DFT results

orthorhombic GaS (gallium monosulfide) [Pnnm, No. 58], (100) slab, 10.4 Å thin film by DFT (r2SCAN) → conduction band minimum below the vacuum level 4.00 eV
tetragonal ordered Ge0.6Si0.4(001) surface [I41/amd, No. 141], slab thickness 7.0 Å, H-passivated by hybrid DFT (HSE06) → conduction band minimum below the vacuum level 2.90 eV
FrK2CrO4 [I-42m], (100) surface, 15.9 Å film by DFT (r2SCAN) → conduction band minimum below the vacuum level 2.55 eV
MgAgCl3 [R-3], (11-20) surface, 6.5 Å film by DFT (r2SCAN) → conduction band minimum below the vacuum level 3.58 eV
NaC [Immm], (010) surface, 10.8 Å film by r2SCAN+D3(BJ) → conduction band minimum below the vacuum level 1.83 eV
DyAlO3 [Pnma], (001) surface, 5.2 Å film by DFT (PBEsol) → conduction band minimum below the vacuum level 3.84 eV
Ga3AlAs2Sb2 [Cm], (010) surface, 10.5 Å film by hybrid DFT (HSE06) → conduction band minimum below the vacuum level 4.02 eV
orthorhombic ordered PbSe0.4Te0.6(100) surface [Immm, No. 71], 4.4 Å thin film by DFT (PBEsol) (remark: doubtful: the cells may differ in a second way, such as a distortion that only some of them made, so their differences needn't come from the stated change) → conduction band minimum below the vacuum level 3.57 eV
BaMgGe [P213], (110) surface, 5.1 Å film by hybrid DFT (HSE06) → conduction band minimum below the vacuum level 1.93 eV
Fr5Br2I3 [C2/m], (110) surface, 15.2 Å film by DFT (r2SCAN) → conduction band minimum below the vacuum level 1.46 eV
PbCdSn2Te4 [C2/m], (010) surface, 8.8 Å film by hybrid DFT (HSE06) → conduction band minimum below the vacuum level 4.00 eV
Sb6SeTe8, neutral Te vacancy (site 2 of 4) in a sheet, 30-atom supercell by DFT (r2SCAN) → conduction band minimum below the vacuum level 4.21 eV